Calculated properties

With r²SCAN, we obtain for BaCu2Ga2 [#139] an enthalpy of formation of -0.27 eV atom⁻¹. With r²SCAN, we obtain for the Sc3ZnAl7Ge(001) surface [#47] a γ_surf of 1.29 J m-2. With r²SCAN, we obtain for the Sn4GeSbI(100) surface [#119] (remark: perhaps lowered by a distortion) a γ_surf of 0.39 J m-2. Calculations on (NF3)2·HF [#5] with the Bethe-Salpeter equation for an X-ray absorption spectrum (on r²SCAN's bands) yield a BSE-calculated cross-section σ at the first peak of the nitrogen K-edge NEXAFS spectrum of 19.52 Mb. With anisotropic Eliashberg theory in r²SCAN, we obtain for NaSc3S4 [#166] an anisotropic Migdal–Eliashberg critical temperature Tc calculated with r²SCAN of 4.2 K. With r²SCAN+D4, we obtain for CdS [P63/mmc] a magnetic moment per atom of 0.00 μ_B/atom. Calculations on WPtGa4 [#22] with r²SCAN yield a B0 of 161 GPa. Calculations on Mg3BeSe4 [#121] (temperature: 300) with Boltzmann equation in PET-MAD, on a structure that the potential relaxed and DFT didn't yield a Tr(κL)/3 at 300 K (BTE, ML interatomic potential) of 20.36 W/(m·K), a lattice thermal conductivity along the most conductive direction at 300 K from the Boltzmann transport equation with a machine-learned potential of 20.99 W/(m·K), a MLIP-BTE phonon thermal conductivity at 300 K, minimised over all directions of 19.11 W/(m·K), a max-to-min anisotropy ratio of the phonon thermal conductivity at 300 K from BTE calculations with a machine-learned force field of 1.10, a κL,avg (300 K, isotopically pure, BTE, MLIP) of 22.30 W/(m·K) and an average phonon linewidth-to-frequency ratio at 300 K from the Boltzmann transport equation with a machine-learned interatomic potential of 0.63 %. Calculations on Ca2LuInTe4 [#65] with r²SCAN yield a rigidity modulus of 23 GPa and a Young's modulus of 57 GPa. With PBEsol, with HSE06's band energies, we obtain for CuAlTe2 (copper aluminium ditelluride) [#115] (carriers: electrons) a share of electron resistivity from LA and TA phonon scattering (nearest 5%) of 5 % and a DOS effective mass m*d of electrons with HSE06 band energies of 0.44 m₀. Calculations on Pb6ZrO8 [#14] with r²SCAN yield an atomic volume of 19.7 Å³ per atom. With Boltzmann equation in r²SCAN, with Be's mass set to 65.4, we obtain for ZnBeS2 [#122] (temperature: 300, grain: 20, mass of: Be, mass: 65.4) an average lattice thermal conductivity at 300 K (BTE, r2SCAN) with the atomic mass of one element changed of 29.53 W/(m·K), a largest principal value of the r2SCAN BTE lattice thermal conductivity tensor at 300 K with the mass of one element artificially altered of 29.91 W/(m·K), a lowest directional κL at 300 K (r2SCAN, phonon BTE, mass of one element altered) of 28.78 W/(m·K), a ratio of κph along the most conductive direction to that along the least conductive at 300 K with one element assigned a different mass (Boltzmann transport, r²SCAN meta-GGA) of 1.04, a κ_lat (avg., isotopically pure, 300 K, r2SCAN-BTE, mass of one element modified) of 31.02 W/(m·K) and an average phonon linewidth-to-frequency ratio at 300 K from the r2SCAN Boltzmann transport equation with the mass of one element modified of 1.37 %. Calculations on Sr8Be2GeSi5B4O28 [#3] with r²SCAN, of the electrons alone, at long wavelengths yield a Δn of 0.014 and a real part of the refractive index of 1.699. With HSE06, on the structure from r²SCAN+U, we obtain for Fe4B6O13 [I-42m] a high-frequency dielectric constant of 3.21. Calculations on the (10-11) facet of PON (phosphoryl nitride) [#155] with r²SCAN (remark: may be polar) yield a γ_surf of 1.61 J m-2. Calculations on Cu3Au3Ta2Te8 [#160] (temperature: 300) with r²SCAN+rVV10 yield a κph ∥ c (300 K, BTE, r2SCAN) of 2.02 W/(m·K).